the Σ41 (910)[001] symmetric tilt grain boundary in bcc W was studied in PBEsol+SOC + Landauer transport (remark: the same calculation in r2SCAN missed its lab check), where its specific resistance (resistance × area) equals 0.654 fΩ m², its mean electron reflectivity equals 34.8 % and its Landauer conductance per unit cross-sectional area equals 0.5321 ×10¹⁵ S/m².
Within LAK on r2SCAN geometries, an O atom (neighbours Zn at 1.96 Å (which has 3 O), In at 2.12 Å (5 O), Zn at 2.20 Å (4 O), In at 2.24 Å (6 O); 2.62 Å from the defect) at an O vacancy (charge +1; the missing O was bonded to 4 Zn; nearest metals Zn at 1.7 Å, Zn at 2.0 Å, Zn at 2.4 Å, Zn at 2.5 Å and Zn at 3.4 Å) in amorphous indium zinc oxide with an atomic In:Zn ratio of 1:3 (remark: not checked against measurements; a learned potential made the glass; this form is never the stable one in HSE06) is found to have an isotropic component of the ¹⁷O hyperfine tensor of -54.0 MHz, a ¹⁷O HFC tensor principal value of least magnitude of -47.5 MHz, a ¹⁷O hyperfine tensor eigenvalue of second-largest magnitude of -47.7 MHz and a ¹⁷O hyperfine principal value (largest in magnitude) of -66.9 MHz.
the gas-phase ion-pair formation e⁻ + NtBu → (CH3)2CN⁺ (rearranged) + CH3⁻ + e⁻ (parent molecule: tert-butylnitrene) was studied in r2SCAN-D4//ωB97X-D3(BJ) (remark: not checked against measurements), where its thermochemical onset at 0 K equals 7.12 eV.
HF on H-covered Co(0001) (θ_H = 1 ML, fcc hollows) (undissociated, 1.19 molecules/nm²) was studied in r2SCAN+rVV10, where its adsorption-induced deformation energy of the surface equals 0.00 eV, its adsorbate contribution to the deformation energy equals 0.01 eV, its interaction energy of adsorbate and substrate frozen in their adsorbed geometries equals -0.16 eV, its dispersion component of the adsorption energy from the nonlocal correlation functional equals -0.06 eV, its ΔZPE of adsorption equals 0.01 eV and its largest harmonic wavenumber of the adsorbed species equals 3929 cm⁻¹.